Simulation summary

r2SCAN+rVV10 predicts that the reaction Ge2H6(g) → GeH3* + GeH3* (dissociative adsorption; the two halves go to facing atoms of two dimer rows) at whichever two nearby dimer atoms give the lowest path (bare Si and bare Si) on clean Si(001)-2×1, strained by +3.0% in its plane (2.51 nm² cell) has a zero-point correction to the activation barrier (from the adsorbed state) of 0.00 eV, a zero-point correction to the transition-state energy (relative to the separated reactants) of 0.00 eV and a zero-point correction to the adsorption energy before reaction of 0.01 eV.